SevenNet-l3i5 (machine-learned potential) predicts that Ca2MgZn3O6 (R3, No. 146) has a volume of 14 Å^3/atom.

DFT-PBEsol predicts that AlTaO4 (C2/c, No. 15) ((001)-plane biaxial strain: +1.5%) has a calculated E_gap of 3.3 eV.

DFT (LDA) predicts that SbBAs2 (P3m1, No. 156) has a N(E) within ~0.4 eV of E_F of 0.289 states/eV per atom.

DFT-PBEsol gives In2Ga3AlN6 (P3m1, No. 156) a harmonic mean of the directional hole effective masses of 0.442 m₀.

HSE06@PBE gives ordered In0.75Ga0.25Se (P3m1, No. 156) (-0.75% strain applied along the [1-100] axis) a calculated smallest direct gap of 1.011 eV.

SevenNet-0 (machine-learned potential) predicts that FeCo2CSn (P4/mmm, No. 123) ([001]–[110] shear strain: +1.12%) has an E_strain of 0.092 meV per atom and a shearing stress (τ) of 0.229 GPa.

rSCAN predicts that MnTe (P63/mmc, No. 194) ([0001]–[11-20] shear strain: +3.38%) (remark: doubtful) has a N(E) within ~0.2 eV of E_F of 0.029 states/eV per atom.

SevenNet-0 (machine-learned potential) gives LiLaF4 (P-6m2, No. 187) a ΔE_f of -3.5 eV per atom.

DFT-PBE gives CoNi3Si8 (Pmmm, No. 47) ((001)-plane biaxial strain: -1%) a largest Co–ligand distance in the first coordination shell of 2.317 Å and a strain component in the direction normal to (001) of 0.801 %.

PW91 gives hexagonal La2O3 (P-3m1) (+1% biaxial strain in the (0001) plane) an E_strain of 2.399 meV per atom and an average in-plane stress (σ_xx + σ_yy)/2 (tensile > 0) of 2.267 GPa.

hybrid DFT (HSE06) predicts that Y2ScAlN4 (R-3m, No. 166) (+1.5% (10-10) biaxial strain, out-of-plane dimension fixed) (remark: doubtful: it includes the strain energy of another functional's geometry) has an E_strain of 15.95 meV per atom.

DFT-PBE gives AlBN2 (Pmma, No. 51) a calculated E_gap of 2.4 eV.